1. O4PtV (I41md): AM05 (remark: not the ground state) highest spin moment of any atom 0.871 μB
2. CCo2RuSc (P4/mmm), +1% biaxial strain in the (001) plane: HSE06 (remark: doubtful; without LO-TO splitting) top zone-centre optical mode 584 cm-1
3. Co2GeMn (Fm-3m), -4.5% biaxial strain in the (001) plane, other dimensions held: r2SCAN lowest optical phonon frequency at Γ (imaginary shown as negative) 255.1 cm-1
4. SrGe2Cl6 (C2/m): r2SCAN+rVV10 highest Γ-point phonon frequency of the simulation cell 263.0 cm-1
5. B2F2O3Pb (P31m): LDA atomic volume 9.8 Å³ per atom
6. MAX-phase InNZr2, +1.5% uniaxial strain along [0001]: HSE06 lowest optical phonon frequency at Γ (imaginary shown as negative) 64.07 cm-1
7. InN4Sc3 (Cmmm), +4.5% biaxial strain in the (001) plane, other dimensions held: PBEsol E(ε) − E(0) 65.00 meV per atom, average in-plane normal stress (+ tensile, − compressive) 18.32 GPa
8. NVZr (P3m1): MACE-MPA-0 (machine-learned potential) lowest optical phonon frequency at Γ (imaginary shown as negative) 90.01 cm-1
9. Si3C2Ge (Cm): LDA calculated band-gap energy 0.00 eV
10. C2F6O3 (P-1): PET-OMat-S+D3(BJ) (machine-learned potential) lowest optical phonon frequency at Γ (imaginary shown as negative) 27.88 cm-1
11. NbW (Fd-3m), on the lattice of TaNb: r2SCAN electrical resistivity at 300 K 9.6 μΩ·cm
12. Hf2MnRh (P4/mmm), +0.8% uniaxial strain along [110]: PBEsol (remark: without LO-TO splitting) top zone-centre optical mode 239 cm-1
13. wurtzite gallium(III) phosphide (P63mc), +1.5% biaxial strain in the (11-20) plane: PET-OMAD-S (machine-learned potential) E(ε) − E(0) 4.638 meV per atom, average in-plane normal stress (+ tensile, − compressive) 2.405 GPa
14. germanium carbide (R3m): PBEsol (remark: without LO-TO splitting) top zone-centre optical mode 774 cm-1
15. GeN2Na2 (I4/mmm), +0.75% biaxial strain in the (100) plane: PBEsol lowest optical phonon frequency at Γ (imaginary shown as negative) 97.14 cm-1
16. HfReSe2Te2 (P-6m2): rVV10 calculated band-gap energy 0.00 eV
17. Hf2O7Sc2 (C2/m), on the lattice of In2Hf2O7: HSE06 average nearest-neighbor distance ⟨dNN⟩ 1.993 Å, average of the 6 shortest interatomic distances from the Sc site 2.195 Å
18. ReRh2 (Cmcm), +2% biaxial strain in the (010) plane, other dimensions held: r2SCAN+SOC calculated band-gap energy 0.00 eV
19. InMnPtRh (F-43m): PBEsol formation enthalpy -0.31 eV per atom
20. AgScGa (P63/mmc): r2SCAN theoretical density 6.712 g/cm3, average nearest-neighbor distance ⟨dNN⟩ 2.768 Å, lattice parameter along the a axis 4.746 Å, c-axis length 5.644 Å, average of the 14 shortest interatomic distances from the Ag site 3.045 Å
21. NiPdZr4 (I422): mBEEF density of electronic states g(E) within roughly 0.2 eV on either side of the Fermi level 1.050 states/eV per atom
22. Ag2GeMgS2Se2 (Fmm2): AM05 (remark: doubtful) orientationally averaged effective hole mass (harmonic average) 0.232 m_0
23. InN2Sc (Pmmn), at 2 GPa: r2SCAN lowest optical phonon frequency at Γ (imaginary shown as negative) 119.5 cm-1, isotropic average of the lattice thermal conductivity tensor at 300 K 14.36 W m⁻¹ K⁻¹, average κL at 300 K (isotopically pure) 14.37 W m⁻¹ K⁻¹
24. MgZnSe2 (P-4m2), +2.25% shear strain between [100] and [001]: QSGW calculated smallest direct gap 3.707 eV
25. GeRh2SiZn4 (P-6m2): SOGGA atomic volume 14.5 Å³ per atom
26. GeK4Se2SnTe2 (Pm): PET-OMat-S+D3(BJ) (machine-learned potential) Voigt–Reuss–Hill shear modulus 7.78 GPa, aggregate Young's modulus Y (VRH) 20.15 GPa, Poisson's ratio from the Hill-averaged bulk and shear moduli 0.295, longitudinal acoustic velocity (polycrystalline average) 2.789 km/s, polycrystalline shear wave velocity 1.503 km/s, Debye temperature (elastic) 150.3 K
27. Bi4CsMg4Rb3 (I4mm): PBEsol formation enthalpy -0.50 eV per atom
28. La2Ru2Zn (Immm): PET-OMat-S (machine-learned potential) lowest optical phonon frequency at Γ (imaginary shown as negative) 22.37 cm-1
29. Ca2LaNiSr (P4/mmm): HISS atomic volume 37.3 Å³ per atom
30. CCuMgNi2 (P4/mmm): LDA formation enthalpy -0.07 eV per atom
31. Mg2Ir2P (P4/mbm): HSE06 atomic volume 15.9 Å³ per atom
32. Ba4C2CuLiO10 (I-42m): r2SCAN atomic volume 14.1 Å³ per atom